First-principles data

According to r2SCAN meta-GGA, C at the asymmetric grain boundary (Σ75, 52.2°, (3 -4 0)/(2 -11 10)) in face-centered cubic Cu (lowest-lying configuration found, 8.34 solute atoms nm⁻²) (remark: not checked against measurements; the solute changed the boundary's structure; a lower structure may exist) has a segregation energy from its most stable site in bulk Cu (negative if bound) (mean per solute atom) of -1.39 eV.